Compound & Symmetry & Theory & Result \\
\hline
Tl2Mn2CrS6 & C2/m & r²SCAN & magnetisation 0.49 T; spin polarisation at Fermi level 100 % \\
FeRhAs$_{4}$ & P2/m & r²SCAN & elastic constant (C44) 71.3 GPa; elastic constant (C55) 135 GPa; elastic constant (C66) 126 GPa; elastic constant (C15) -6.3 GPa; elastic constant (C25) -16.4 GPa; elastic constant (C35) 11.1 GPa \\